Simulation summary

| crystal | case | theory | remark | ⁶⁷Zn NMR quadrupolar coupling parameter C_Q [MHz] | quadrupole asymmetry parameter η |
|---|---|---|---|---|---|
| amorphous gallium zinc oxide with an atomic Ga:Zn ratio of 1:2 | Zn atom (neighbours O at 1.88, 1.92, 1.99 and 2.04 Å; nearest metal Zn at 2.94 Å; 2.89 Å from the defect) at an O vacancy (charge +2; the missing O was bonded to 1 Ga and 3 Zn; nearest metals Zn at 2.5 Å, Zn at 2.7 Å, Zn at 2.8 Å, Zn at 2.9 Å and Ga at 3.0 Å) | r²SCAN | such values missed their lab check; a learned potential made the glass; includes a lasting rearrangement of the glass | -21.4 | 0.54 |
| amorphous indium zinc oxide with an atomic In:Zn ratio of 1:2 | Zn atom (bonded to 4 O; 2.95 Å from the defect) at interstitial H (charge -1; as H on metal; nearest metals Zn at 1.8 Å, In at 2.0 Å, In at 2.1 Å, Zn at 2.9 Å and Zn at 2.9 Å) | r²SCAN | such values missed their lab check; a learned potential made the glass; usually not the lowest form at this charge; includes a lasting rearrangement of the glass; the sign means little, as η is near 1 | 25.5 | 0.98 |